Calculations on the bcc Mo Σ13 (431)[-111] symmetric tilt grain boundary containing C (solute coverage of one atom per 1.01 nm²) with RPBE (remark: only its sign in r2SCAN was checked against measurements) yield a Rice-Wang ΔW_sep per solute, no solute migration to a better surface site after cleavage (< 0 embrittling) of 0.16 eV.
Calculations on sigma-5 (210)[001] symmetric tilt grain boundary in fcc Cu with Ni impurity (solute coverage of one atom per 0.86 nm²) with GGA-PBEsol (remark: only its sign in r2SCAN was checked against measurements) yield a Rice-Wang ΔW_sep per solute, most favorable free-surface site on either side of the fracture (< 0 embrittling) of 0.01 eV.
With r²SCAN, we obtain for titanium impurity at the (11-21)[1-100] symmetric tilt boundary in hexagonal close-packed ruthenium (solute coverage of one atom per 0.84 nm²) (remark: only its sign was checked against measurements; the host has moments that may be an artifact) a Rice-Wang ΔW_sep per solute, most favorable free-surface site on either side of the fracture (< 0 embrittling) of -0.42 eV and a change in ideal work of separation per area, solute in its most stable free-surface site on either side of -0.08 J/m².